First-principles data

With GGA-PBE, we obtain for Cu2CdZn2O5 in R3m, No. 160 a formation energy per atom of -0.9 eV/atom.